Calculated properties

Crystal	Theory	Remark	Activation energy relative to the separately adsorbed reactants [eV]
the reaction N2H4* + O* → NH2NH* + OH* on Mo(321)	r2SCAN+rVV10//rev-vdW-DF2	the same calculation in rev-vdW-DF2 missed its lab check; the barrier may be too low, as DFT didn't follow the whole path	0.51
the reaction CH3C(C)C(CH)CH2* + O* → CH3C(C)C(C)CH2* + OH* on Ru(10-15)	optB88-vdW//rev-vdW-DF2	the same calculation in rev-vdW-DF2 missed its lab check	1.35